Calculations on Ba2 Cu1 Pt3 Si4 [P-4m2] with DFT (r2SCAN) yield an unsigned quadrupole coupling constant (QCC) of Cu of 5.67 MHz and a highest NQR transition frequency for Cu of 2.84 MHz. Calculations on N1 Y3 Zn1 [Pnma] with DFT (r2SCAN) yield an unsigned quadrupole coupling constant (QCC) of N of 0.249 MHz and a highest NQR transition frequency for N of 0.221 MHz. Calculations on N2 S1 Y4 [C2/m] with DFT (r2SCAN) yield an unsigned quadrupole coupling constant (QCC) of S of 3.26 MHz and a highest NQR transition frequency for S of 1.75 MHz. With r²SCAN+rVV10, we obtain for BaCuSnSb [Cmcm] an unsigned quadrupole coupling constant (QCC) of Sb of 444 MHz and a highest NQR transition frequency for Sb of 118 MHz. Calculations on Rb2Ag2ZrSe2S2 [C2] with r²SCAN+rVV10 yield an unsigned quadrupole coupling constant (QCC) of S of 9.95 MHz and a highest NQR transition frequency for S of 5.18 MHz. With DFT (r2SCAN), we obtain for LaYNiCu [Amm2] an unsigned quadrupole coupling constant (QCC) of Cu of 29.1 MHz and a highest NQR transition frequency for Cu of 14.6 MHz. Calculations on Al1 O8 Ti1 W2 [P-1] with r²SCAN+U yield an unsigned quadrupole coupling constant (QCC) of Ti of 13.2 MHz and a highest NQR transition frequency for Ti of 2.65 MHz. Calculations on Ba3MgTc2O9 [P-3m1] with DFT (r2SCAN) yield an unsigned quadrupole coupling constant (QCC) of Tc of 14.5 MHz and a highest NQR transition frequency for Tc of 2.41 MHz. With r²SCAN+U, we obtain for Cl6 Mn1 Na1 Pu1 [P-31c] an unsigned quadrupole coupling constant (QCC) of Mn of 1.04 MHz, a highest NQR transition frequency for Mn of 0.296 MHz, a main component V_zz of the EFG tensor at Cl of -6.00 ×10²¹ V/m², a Cl quadrupolar asymmetry parameter η_Q of 0.35, an unsigned quadrupole coupling constant (QCC) of Cl of 11.9 MHz and a highest NQR transition frequency for Cl of 6.05 MHz. With r²SCAN+rVV10, we obtain for C16H32CoN2O16P4 [P-1] an unsigned quadrupole coupling constant (QCC) of Co of 103 MHz and a highest NQR transition frequency for Co of 21.4 MHz. Calculations on Al2 Ca1 La1 Si2 [P-3m1] with DFT (r2SCAN) yield an unsigned quadrupole coupling constant (QCC) of La of 25.1 MHz, a highest NQR transition frequency for La of 5.37 MHz, a main component V_zz of the EFG tensor at Al of 0.09 ×10²¹ V/m², an Al quadrupolar asymmetry parameter η_Q of 0.00, an unsigned quadrupole coupling constant (QCC) of Al of 0.310 MHz and a highest NQR transition frequency for Al of 0.093 MHz. Calculations on Al1 Cu1 Zr1 [Imma] with DFT (r2SCAN) yield an unsigned quadrupole coupling constant (QCC) of Cu of 13.3 MHz, a highest NQR transition frequency for Cu of 7.03 MHz, a main component V_zz of the EFG tensor at Al of 1.18 ×10²¹ V/m², an Al quadrupolar asymmetry parameter η_Q of 0.06, an unsigned quadrupole coupling constant (QCC) of Al of 4.20 MHz and a highest NQR transition frequency for Al of 1.26 MHz. Calculations on Al2 Br8 Ga1 Rb1 [R-3] with r²SCAN+rVV10 yield an unsigned quadrupole coupling constant (QCC) of Ga of 0.664 MHz, a highest NQR transition frequency for Ga of 0.332 MHz, a main component V_zz of the EFG tensor at Al of -0.23 ×10²¹ V/m², an Al quadrupolar asymmetry parameter η_Q of 0.00, an unsigned quadrupole coupling constant (QCC) of Al of 0.830 MHz and a highest NQR transition frequency for Al of 0.249 MHz. With DFT (r2SCAN), we obtain for ZrCoRuSi2 [I-4m2] an unsigned quadrupole coupling constant (QCC) of Co of 15.8 MHz, a highest NQR transition frequency for Co of 3.39 MHz, a main component V_zz of the EFG tensor at Ru of 2.81 ×10²¹ V/m², a Ru quadrupolar asymmetry parameter η_Q of 0.00, an unsigned quadrupole coupling constant (QCC) of Ru of 31.3 MHz and a highest NQR transition frequency for Ru of 9.39 MHz. With r²SCAN+rVV10, we obtain for C2H8BiGeNS4 [P21] an unsigned quadrupole coupling constant (QCC) of Bi of 101 MHz, a highest NQR transition frequency for Bi of 15.6 MHz, a main component V_zz of the EFG tensor at Ge of 3.63 ×10²¹ V/m², a Ge quadrupolar asymmetry parameter η_Q of 0.93, an unsigned quadrupole coupling constant (QCC) of Ge of 17.2 MHz and a highest NQR transition frequency for Ge of 2.66 MHz. Calculations on Na3Ca2TaO6 [Fddd] with DFT (r2SCAN) yield an unsigned quadrupole coupling constant (QCC) of Ta of 286 MHz and a highest NQR transition frequency for Ta of 58.0 MHz. With r²SCAN+rVV10, we obtain for C6H12N2S2 [P21/c] an unsigned quadrupole coupling constant (QCC) of S of 41.9 MHz and a highest NQR transition frequency for S of 22.3 MHz. Calculations on N1 Zr2 [P42/mnm] with DFT (r2SCAN) yield an unsigned quadrupole coupling constant (QCC) of N of 0.087 MHz and a highest NQR transition frequency for N of 0.082 MHz. With DFT (r2SCAN), we obtain for Ag3 Ba2 O6 Sr1 [P4/mmm] an unsigned quadrupole coupling constant (QCC) of Sr of 27.2 MHz and a highest NQR transition frequency for Sr of 4.54 MHz. With DFT (r2SCAN), we obtain for Ga1 La5 Ni2 [I4/mcm] an unsigned quadrupole coupling constant (QCC) of Ga of 7.30 MHz and a highest NQR transition frequency for Ga of 3.65 MHz. With r²SCAN+rVV10, we obtain for Ba1 Cl9 Cs3 Ge2 [P-3m1] an unsigned quadrupole coupling constant (QCC) of Ge of 0.875 MHz and a highest NQR transition frequency for Ge of 0.146 MHz. Calculations on Al1 O3 Sb1 [R-3] with r²SCAN+rVV10 yield an unsigned quadrupole coupling constant (QCC) of Sb of 495 MHz, a highest NQR transition frequency for Sb of 148 MHz, a main component V_zz of the EFG tensor at O of 8.72 ×10²¹ V/m², an O quadrupolar asymmetry parameter η_Q of 0.56, an unsigned quadrupole coupling constant (QCC) of O of 5.40 MHz and a highest NQR transition frequency for O of 1.54 MHz. Calculations on Bi1 Ir1 N1 Sr2 [P4/mmm] with r²SCAN+rVV10 yield an unsigned quadrupole coupling constant (QCC) of Bi of 740 MHz, a highest NQR transition frequency for Bi of 123 MHz, a main component V_zz of the EFG tensor at N of -5.97 ×10²¹ V/m², a N quadrupolar asymmetry parameter η_Q of 0.00, an unsigned quadrupole coupling constant (QCC) of N of 2.95 MHz and a highest NQR transition frequency for N of 2.21 MHz. With DFT (r2SCAN), we obtain for Ge1 Mg1 Ni2 [Cmcm] an unsigned quadrupole coupling constant (QCC) of Ni of 5.21 MHz, a highest NQR transition frequency for Ni of 2.69 MHz, a main component V_zz of the EFG tensor at Ge of -7.20 ×10²¹ V/m², a Ge quadrupolar asymmetry parameter η_Q of 0.71, an unsigned quadrupole coupling constant (QCC) of Ge of 34.1 MHz and a highest NQR transition frequency for Ge of 5.45 MHz. With DFT (r2SCAN), we obtain for CaAuZn [Pnma] an unsigned quadrupole coupling constant (QCC) of Zn of 8.14 MHz and a highest NQR transition frequency for Zn of 2.35 MHz. Calculations on Ti2VPt5 [Ibam] with DFT (r2SCAN) yield an unsigned quadrupole coupling constant (QCC) of V of 1.96 MHz and a highest NQR transition frequency for V of 0.418 MHz. With r²SCAN+rVV10, we obtain for Bi1 P1 Sb1 [P-1] an unsigned quadrupole coupling constant (QCC) of Sb of 126 MHz, a highest NQR transition frequency for Sb of 34.2 MHz, a main component V_zz of the EFG tensor at P of -3.81 ×10²¹ V/m² and a P quadrupolar asymmetry parameter η_Q of 0.45. With r²SCAN+rVV10, we obtain for H2 Mn1 Se2 [C2/m] an unsigned quadrupole coupling constant (QCC) of H of 0.223 MHz, a highest NQR transition frequency for H of 0.167 MHz, a main component V_zz of the EFG tensor at Se of -4.04 ×10²¹ V/m² and a Se quadrupolar asymmetry parameter η_Q of 0.00. Calculations on Hf2 Rh3 Zn2 [C2/m] with DFT (r2SCAN) yield an unsigned quadrupole coupling constant (QCC) of Zn of 16.7 MHz and a highest NQR transition frequency for Zn of 4.73 MHz. Calculations on Ni1 Rb2 Se4 Ta1 [Fddd] with r²SCAN+rVV10 yield an unsigned quadrupole coupling constant (QCC) of Ni of 66.2 MHz, a highest NQR transition frequency for Ni of 33.2 MHz, a main component V_zz of the EFG tensor at Ta of -18.8 ×10²¹ V/m², a Ta quadrupolar asymmetry parameter η_Q of 0.54, an unsigned quadrupole coupling constant (QCC) of Ta of 1443 MHz and a highest NQR transition frequency for Ta of 300 MHz. Calculations on C12H8CuN4S2 [C2/c] with r²SCAN+rVV10 yield an unsigned quadrupole coupling constant (QCC) of S of 34.5 MHz and a highest NQR transition frequency for S of 17.3 MHz. Calculations on Sr3ScZr2As6 [C2/m] with r²SCAN+rVV10 yield an unsigned quadrupole coupling constant (QCC) of Zr of 4.99 MHz and a highest NQR transition frequency for Zr of 1.50 MHz.